Calculated properties

According to HSE06, Ag2SnGeSe4 (space group Pmn21) has a computed minimum direct band gap of 1.71 eV, a computed band-gap energy (incl. SOC) of 1.47 eV and a computed min. direct gap (incl. SOC) of 1.64 eV.
According to HSE06, Ba2AlOsO6 (space group Fm-3m) has a computed minimum direct band gap of 2.15 eV.
At the HSE06 level, MgFe2(PO4)2(OH)2·8H2O (space group P-1) shows a computed minimum direct band gap of 3.84 eV.
At the HSE06 level, Rb2SbOF5 (space group I4mm) shows a computed minimum direct band gap of 5.15 eV, a computed band-gap energy (incl. SOC) of 5.14 eV and a computed min. direct gap (incl. SOC) of 5.14 eV.